Computed values

Calculations on C2H4O2SSe (Pc) (-2% uniaxial strain along [010]) with HSE06+D3 (remark: doubtful) yield a directional harmonic mean hole mass ⟨1/mh*⟩⁻¹ of 1.644 mₑ. With DFT (PBEsol), we obtain for Li4Si2S5O (Cm) a directional harmonic mean hole mass ⟨1/mh*⟩⁻¹ of 0.817 mₑ.